{"formula": "TaPt7", "sg": "I4/mmm", "xc": "PET-OMat-S (machine-learned potential)", "enthalpy of formation [eV per atom]": -0.4}
{"formula": "cubic potassium niobium oxide", "case": "+3% axial strain in the [001] direction", "xc": "r²SCAN", "median of the optical transition energies [eV]": 5.327, "E_strain [meV/atom]": 12.46, "axial stress under uniaxial loading (tensile positive) [GPa]": 10.30}
{"formula": "Sr2ZrPd3Sb4", "sg": "P-4m2", "xc": "LDA", "DOS within ~0.2 eV of E_F [states/eV per atom]": 0.403}
{"formula": "VCo", "sg": "Pm-3m, cubic", "case": "+3% axial strain in the [111] direction", "xc": "HSE06", "DOS within ~0.2 eV of E_F [states/eV per atom]": 0.229, "near-E_F spin polarization [%]": 59.09, "largest on-site spin moment [Bohr magnetons]": 1.814}
{"formula": "zinc-blende MgSe", "sg": "F-43m", "xc": "HSEsol", "calculated direct band gap [eV]": 3.524, "measured": "band gap 4.05 eV (zinc blende, 300 K)"}
{"formula": "Zn2Cd2S2SeTe", "sg": "Fmm2, orthorhombic", "xc": "HSE06", "median of the optical transition energies [eV]": 6.215}
{"formula": "RbFeO6I", "sg": "P312", "case": "at 5 GPa", "xc": "revPBE0", "largest on-site spin moment [Bohr magnetons]": 1.914}
{"formula": "Li8SnSiO8", "sg": "Amm2", "xc": "r²SCAN", "calculated bandgap energy [eV]": 4.1}